With transition-state theory on ωB97M-V//r²SCAN+rVV10, we obtain for the etch step (*Ge)(*Si)(*SiH)SiF + HF(g) → (*Ge)(*Si)SiF2 + *SiH2 (HF breaking the Si-Si dimer bond; Ge in place of one of the site's Si neighbours) on Si(100)-(2×1), with one H on each dimer atom (1.18 nm² cell) (remark: r2SCAN+rVV10 missed its lab check on barriers) a log10 of the rate of crossing the barrier in s⁻¹ (from the gas at 1 Torr, per free site, 25 °C) of -17.3, a log10 of the rate of crossing the barrier in s⁻¹ (from the gas at 1 Torr, per free site, 250 °C) of -8.5, a log10 of the rate of crossing the barrier in s⁻¹ (from the gas at 1 Torr, per free site, 600 °C) of -3.7, a log10 of the rate constant of crossing the barrier in s⁻¹ (from the adsorbed state, 25 °C) of -13.4, a log10 of the rate constant of crossing the barrier in s⁻¹ (from the adsorbed state, 250 °C) of -2.3 and a log10 of the rate constant of crossing the barrier in s⁻¹ (from the adsorbed state, 600 °C) of 3.6.